First-principles data

| crystal | space group | case | method | remark | result |
|---|---|---|---|---|---|
| molybdenum | Im-3m | Mn_Mo + C_i defect complex, 108-atom host supercell | PBEsol on rescaled r2SCAN geometries | not checked against measurements; the functionals find different magnetic states; the interaction reaches far, so further shells and periodic images may matter; only an order of magnitude, with no vibrational entropy | log₁₀ K_pair at 100 °C (dilute-limit equilibrium ratio of pair concentration to the product of isolated-solute concentrations, all per host atom) 14.2; log₁₀ K_pair at 400 °C (dilute-limit equilibrium ratio of pair concentration to the product of isolated-solute concentrations, all per host atom) 8.0 |
| interstitial H near the interface of amorphous HfO2 on amorphous Al2O3 | - | 5.8 Å into the amorphous HfO2 from interface 1, bonded to 1 O at charge +1, bonded to 3 Hf at charge -1 | HISS | one site in one model; shallow levels aren't counted; its depth differs with its charge | equilibrium trap charge state with E_F at E_v of a-HfO2 1 e; stable charge q with the Fermi energy at the amorphous HfO2 conduction-band edge -1 e |
| the product complex of the gas-phase ligand exchange SiBr4 + In(CH3)3 → SiBr3CH3 + In(CH3)2Br | - | singlet | r2SCAN-D4//ωB97X-D3(BJ) | not checked against measurements | H_rel (298 K, separated reactants as zero) -149.1 kJ mol⁻¹ |
| a single Cr adatom on monolayer WSe2 | - | - | r2SCAN+rVV10 | this method missed its lab check on metal adatoms | E_ad, free-atom reference (negative for exothermic adsorption) -0.885 eV |